Crystal & Space group & Case & Method & Remark & Result \\
\hline
TaMoCN & P3m1 & C-site B (B$_\text{C}$) (site 2 of 2), 12.5% B doping & DFT (PBEsol) & - & density of states within about 0.4 eV of the Fermi energy 0.346 states/eV per atom \\
nickel disilicide (NiSi$_2$) & Fm$\bar{3}$m & Ni-site Hf (Hf$_\text{Ni}$), 1 in every 8 substituted & DFT (r2SCAN) & - & substitution energy E$_{sub}$ 3.02 eV \\
Sc6Te2Se & C2/m & neutral Sc vacancy (next to 2 Se), 27-atom cell & DFT (r2SCAN) & - & maximum atomic displacement in the host lattice 0.135 Å \\
FeBi$_2$SnO$_6$ & P2$_1$/c & - & hybrid DFT (HSE06) & - & calculated E$_{gap}$ 2.82 eV \\
ZrBrCl & P21/m & sheet, 1 layer & HSE03 & doubtful & electron effective mass 0.55 mₑ \\
In$_2$GaAl$_2$Sb$_5$(100) surface & I$\bar{4}$m2 & 4.5 Å thick layer & DFT (PBEsol) & - & electron affinity χ 4.11 eV \\
Zr$_2$Ni$_3$Sn$_2$ & R3m & neutral vacancy on the Zr sublattice (V$_\text{Zr}$) (11-fold site), supercell of 28 atoms & DFT (r2SCAN) & - & average outward breathing displacement of the defect's nearest neighbours -0.089 Å; maximum atomic displacement in the host lattice 0.945 Å \\
D019 MoIr$_3$ & - & Mo-site Co (Co$_\text{Mo}$), 25% Co doping & DFT (r2SCAN) & - & density of states within about 0.4 eV of the Fermi energy 0.649 states/eV per atom; spin polarization ratio near the Fermi energy -4.02 %; net magnetic moment of the simulation cell (spin only) 3.981 μB; maximum site-projected spin moment 2.352 μB \\
tetragonal FeInMn$_2$N & P4/mmm & $\mathrm{V_{In}}^{0}$, 30 atoms per supercell & DFT (r2SCAN) & - & density of states within about 0.4 eV of the Fermi energy 0.468 states/eV per atom; spin polarization ratio near the Fermi energy -39.57 %; net magnetic moment of the simulation cell (spin only) 54.96 μB; maximum site-projected spin moment 3.413 μB \\
GdFe2 & Fd-3m & neutral Fe-on-Gd antisite, 24-atom cell & DFT (r2SCAN) & - & density of states within about 0.4 eV of the Fermi energy 0.803 states/eV per atom; spin polarization ratio near the Fermi energy -56.56 %; net magnetic moment of the simulation cell (spin only) 85.43 μB; maximum site-projected spin moment 6.510 μB \\
monoclinic indium orthovanadate & C2/m & In-site Pb (Pb$_\text{In}$) (site 1 of 2), 1 in every 4 substituted & AM05 & - & net magnetic moment of the simulation cell (spin only) 1 μB; maximum site-projected spin moment 0.135 μB \\
ordered LaP$_{0.2}$As$_{0.8}$(100) surface & Immm & 4.3 Å thick layer & DFT (PBEsol) & - & E$_{surf}$ 1.03 J m⁻² \\
BaSbAs(010) surface & P2$_1$/m & 4.3 Å thick layer & PET-MAD-S 1.6 (machine-learned potential) & - & E$_{surf}$ 0.48 J m⁻² \\
Zr$_2$Ni$_2$Sb & - & (100) slab, around 10 Å in thickness, indices relative to the ordered structure's axes, outermost Ni exchanged for Co & DFT (r2SCAN) & - & density of states within about 0.2 eV of the Fermi energy 0.741 states/eV per atom \\
La$_2$CuGa$_4$Al$_3$ & P$\bar{4}$m2 & neutral vacancy on the Al sublattice (V$_\text{Al}$) (5-fold site), supercell of 30 atoms & DFT (r2SCAN) & - & average outward breathing displacement of the defect's nearest neighbours -0.261 Å; maximum atomic displacement in the host lattice 0.313 Å \\
ordered Pt$_2$Al$_{2.5}$In$_{0.5}$ & Cm & - & DFT (PBEsol) & - & volume per atom 16.5 Å³ per atom \\